Calculated properties

Formula & Space group & System & Method & Remark & Calculated widest gap in the density of states around E_F [eV] & Calculated energy gap between occupied and unoccupied states [eV] \\
\hline
BSe & - & free-standing 2D crystal & r²SCAN-L & - & 3.116 & 3.116 \\
Ti2HgCl4 & C2/m & Cl-site Br (site 2 of 2), 6.25% Br & HSE06+D3 & doubtful: the cells may differ in a second way, such as a distortion that only some of them made, so their differences needn't come from the stated change & 0.953 & 0.953 \\